DFT-r2SCAN run on hexagonal La5Sb3Br (P63/mcm) finished: lattice constant a = 9.680 Å, lattice constant c = 6.808 Å